First-principles data

When InSc$_{2}$YP (P4/mmm) is calculated with HSE (remark: doubtful: it includes the strain energy of another functional's geometry), the ΔE$_{f}$ is -0.87 eV/atom.
When Y2Se3 (P-3m1) is calculated with HISS, the average electron effective mass is 0.37 m_0.
When NbAu2Co (P4/mmm) (on the lattice of NbIr2Co) is calculated with HSE (remark: doubtful), the bulk elastic modulus is 362 GPa.
We ran GGA-PBEsol on ScCaSb$_{2}$ (I4/mmm) (biaxially strained by +2.4% in the (001) plane) and found that its volume is 27.9 Å^3/atom.
We ran HSE on YSeF (P6$_{3}$/mmc) and found that its theoretical energy band gap is 2.74 eV.
We ran GGA-PBEsol on HgNi$_{2}$AgSc$_{4}$ (R$\bar{3}$m) and found that its min. optical phonon freq. at Γ (imag. as negative) is 45.23 cm⁻¹.
We ran GGA-PBEsol on Sn4Si7C (Pm) (-1% biaxial strain in the (010) plane) and found that its volume is 21.8 Å^3/atom.
When Ni$_{4}$PtPd$_{2}$Cr (P4/mmm) is calculated with GGA-PBEsol (remark: not the ground state), the bulk elastic modulus is 216 GPa.
We ran MACE-MPA-0 (machine-learned potential) on ordered LiTaSe$_{0.5}$Te$_{1.5}$ (P3m1) and found that its min. optical phonon freq. at Γ (imag. as negative) is 31.40 cm⁻¹.
We ran PBEsol+SOC on Co$_{7}$Rh (Fm$\bar{3}$m) and found that its mean density of states in a window of roughly ±0.2 eV centred on E$_{F}$ is 1.272 states/eV per atom, its largest local magnetic moment (spin contribution) is 1.781 Bohr magnetons and its largest magnitude of the atomic orbital moment μ$_{L}$ is 0.078 Bohr magnetons.
When BaNiPdP4 (I-4m2) (-1.5% uniaxial strain along [100], other dimensions held) is calculated with PBEsol+DMFT, the theoretical energy band gap is 0.00 eV.
We ran r2SCAN+D3(BJ) on C$_{22}$Br$_{14}$ (C2/m) and found that its ΔE$_{f}$ is 0.17 eV/atom.
We ran SCAN on anti-CdI2-type Ti$_{2}$O (P$\bar{3}$m1) and found that its mean density of states in a window of roughly ±0.2 eV centred on E$_{F}$ is 0.327 states/eV per atom and its average band velocity magnitude at E$_{F}$ is 4.225 10⁵ m/s.
When Rh3GaC (Pm-3m) is calculated with GGA-PBEsol, the bulk elastic modulus is 248 GPa.
When C$_{4}$H$_{12}$Br$_{4}$FeP (F$\bar{4}$3m) (under an applied pressure of 2 GPa) is calculated with CHGNet 0.3.0+D3(BJ) (machine-learned potential), the volume is 12.4 Å^3/atom.
We ran optB88-vdW on VSrF$_{6}$ (R$\bar{3}$m) (antiferromagnetic order between adjacent (10$\bar{1}$1) planes) (remark: doubtful: it includes the strain energy of another functional's geometry) and found that its ΔE with respect to the FM-initialized state is -2.92 meV per V atom.
We ran r2SCAN+SOC on Zr6CSn (R-3) and found that its ΔE$_{f}$ is -0.44 eV/atom.
We ran GGA-PBEsol on Cu$_{4}$AuIr (Pmmm) and found that its mean density of states in a window of roughly ±0.2 eV centred on E$_{F}$ is 0.720 states/eV per atom.
When Co$_{3}$NbSi$_{4}$ (R3) is calculated with r²SCAN, the mean density of states in a window of roughly ±0.2 eV centred on E$_{F}$ is 0.804 states/eV per atom.
We ran LDA (VWN) on Al$_{4}$Co$_{3}$Ag (P4/mmm) and found that its mean density of states in a window of roughly ±0.2 eV centred on E$_{F}$ is 0.490 states/eV per atom.
When RbGdSeS (P2/m) is calculated with HSE (remark: without LO-TO splitting), the top zone-centre optical mode is 239 cm⁻¹.
We ran r2SCAN+D3(BJ) on GaHgCl$_{4}$ (P$\bar{1}$) (under an applied pressure of 4 GPa) and found that its volume is 22.7 Å^3/atom.
When Zr3O (R-3c) (+2.25% uniaxial strain along [11-20], other dimensions held) is calculated with SCAN+rVV10, the mean density of states in a window of roughly ±0.2 eV centred on E$_{F}$ is 0.410 states/eV per atom.
When CdHg4Se3STe (C2221) (+2% biaxial strain in the (010) plane, other dimensions held) is calculated with PET-MAD-S 1.6 (machine-learned potential), the E$_{strain}$ is 6.907 meV atom⁻¹ and the avg. in-plane stress (+ = tension) is 1.772 GPa.
When ordered ZnS$_{0.75}$Te$_{0.25}$ (Pm) is calculated with GGA-PBEsol, the theoretical energy band gap is 0.80 eV.
We ran DD-PBE0 on Ag$_{2}$SrSeTe (P3m1) (biaxially strained by +1.5% in the (10$\bar{1}$0) plane) and found that its theoretical energy band gap is 1.03 eV.
When Co3AgCu4 (P2/m) is calculated with GGA-PBEsol, the mean density of states in a window of roughly ±0.2 eV centred on E$_{F}$ is 0.901 states/eV per atom, the spin polarization near the Fermi level is -62.54 % and the largest local magnetic moment (spin contribution) is 1.622 Bohr magnetons.
When Ir$_{5}$Ru$_{4}$ (I4/mmm) is calculated with GAM, the ΔE$_{f}$ is -0.02 eV/atom.
When Pd$_{8}$Sc (I4/mmm) is calculated with GGA-PBEsol, the C33 is 233.4 GPa, the C44 is 93.72 GPa, the Poisson's ratio ν$_{H}$ in the Hill approximation is 0.347, the aggregate compressional wave velocity V$_{P}$ is 4.949 km/s, the polycrystalline transverse sound velocity is 2.395 km/s and the Debye temperature from elastic constants is 325.8 K.
We ran optPBE-vdW on In$_{2}$Cu$_{2}$NiAuTi$_{2}$ (P$\bar{4}$m2) and found that its mean density of states in a window of roughly ±0.2 eV centred on E$_{F}$ is 0.356 states/eV per atom.
We ran rev-vdW-DF2+SOC on MnO4 (P2/m) (spins ferromagnetic) and found that its mean density of states in a window of roughly ±0.4 eV centred on E$_{F}$ is 0.431 states/eV per atom, its largest local magnetic moment (spin contribution) is 2.083 Bohr magnetons and its largest magnitude of the atomic orbital moment μ$_{L}$ is 0.014 Bohr magnetons.
We ran GGA-PBEsol on BiPd$_{3}$ (I4/mmm) and found that its bulk elastic modulus is 152 GPa.